Computed values

With HSE06, we obtain for a neutral Cd vacancy defect in ordered Pb2CdS1.5Se1.5 (space group C2/m) (36 atoms per supercell) a calculated largest energy gap near the Fermi level of 0.766 eV and a calculated HOMO-LUMO energy gap ΔE_HL of 0.000 eV.

With HSE06, we obtain for WHfTe4 (space group Cm) a calculated band-gap energy of 0.0 eV.

Calculations on a neutral Ag-on-Pd antisite (next to 2 Ag and 10 Pd) in Pd7Ag (space group Fm-3m) (32-atom cell) with AM05 yield a N(E) within ~0.4 eV of E_F of 1.364 states/eV per atom.

Calculations on Cd2SiF8 (space group C2/m) with r2SCAN yield a density ρ of 4.879 g/cm3, a nearest-neighbor distance averaged over all atoms of 1.897 Å, a length of lattice vector a of 9.116 Å, a b-axis lattice constant of 6.893 Å, a c of 4.428 Å and a conventional-cell β of 97.89 °.

Calculations on gamma-TaNO with PBEsol yield a formation energy from the elements of -2.0 eV atom⁻¹.

With PBEsol, we obtain for the Ca3N2(100) surface (space group C2/m) (12.1 Å thin film) an IP of 2.6 eV.

With PBEsol, we obtain for the Fe5Co3Pt2(110) surface (space group P4/mmm) (7.7 Å thin film) a N(E) within ~0.2 eV of E_F of 0.874 states/eV per atom and a maximum site-projected spin moment of 3.152 Bohr magnetons.

Calculations on a neutral Al vacancy in Cu4Al3 (space group R-3) (28-atom cell) with r2SCAN yield an average outward displacement of the defect's nearest neighbors of -0.089 Å and a max. displacement of host atoms of 0.312 Å.

With HSE06, we obtain for the ScZr2Au6(010) surface (space group C2/m) (15.3 Å thin film) (remark: doubtful: it includes the strain energy of another functional's geometry) a surface energy per unit area of 1.0 J m-2.

With HISS, we obtain for Y15TaIr12Au4 (space group I4mm) a N(E) within ~0.4 eV of E_F of 0.415 states/eV per atom.

With MGGAC, we obtain for Zr4NbC4 (space group I4/m) a N(E) within ~0.2 eV of E_F of 0.471 states/eV per atom.

With r2SCAN, we obtain for Hf substituting for Nb in NbNiB (space group P-62m) (1 in 9) (remark: doubtful: the average over energy may be far from the value at the Fermi level itself, and can even change the other way) a N(E) within ~0.4 eV of E_F of 0.583 states/eV per atom.

With HSE06, we obtain for an Ir substitutional on Mg in Mg2SiO4 (space group Fd-3m) (sublattice concentration 1/8) (remark: doubtful: it includes the strain energy of another functional's geometry) a substitution energy E_sub of 7.1 eV.

With r2SCAN, we obtain for a Pb substitutional on Al in RhCuAl2 (space group Fm-3m) (sublattice concentration 1/16) a N(E) within ~0.4 eV of E_F of 0.356 states/eV per atom.

With PET-OMat-S (machine-learned potential), we obtain for a neutral Pd vacancy defect in BaPd4BiP2 (space group P4/mmm) (relative to the pure elements, supercell of 32 atoms) a defect formation energy of 1.1 eV.

With PET-OMat-S+D3(BJ) (machine-learned potential), we obtain for a Ga substitutional on Se in AgSe2NbO7 (space group Cmcm) (sublattice concentration 1/8) a substitution energy E_sub of -0.9 eV.

With PBEsol, we obtain for a Hf substitutional on Y in Y6MoO12 (space group R-3) (sublattice concentration 1/12) (remark: doubtful: two programs disagree under PBEsol) a substitution energy E_sub of 0.1 eV.

With r²SCAN+rVV10, we obtain for ordered PbSe0.4Te0.6 (space group Immm) a calculated band-gap energy of 0.7 eV.

Calculations on the La6CO5(010) surface (space group C2/m) (10.9 Å thin film) with WC (remark: doubtful: it includes the strain energy of another functional's geometry) yield a surface energy per unit area of 1.4 J m-2.

Calculations on a neutral Y vacancy in YScInN3 (space group P4/nmm) (48-atom cell, from the pure elements) with HSE06 (remark: doubtful: it includes the strain energy of another functional's geometry) yield a defect formation energy of 10.9 eV.

Calculations on BeZnI4 (space group C2) with r²SCAN+D3(BJ) yield a calculated largest energy gap near the Fermi level of 3.507 eV and a calculated HOMO-LUMO energy gap ΔE_HL of 3.507 eV.

Calculations on BeCd3SeTe3 (space group Cm) with HISS yield a B_0 of 48 GPa.

With LDA, we obtain for an Al substitutional on Ti in Ti2Ag (space group I4/mmm) (sublattice concentration 1/18) (remark: doubtful: it includes the strain energy of another functional's geometry) a substitution energy E_sub of -0.6 eV.

Calculations on a Fe substitutional on Mn in Mn2IrN (space group P-6m2) (sublattice concentration 1/18) with PBEsol yield a N(E) within ~0.4 eV of E_F of 1.001 states/eV per atom.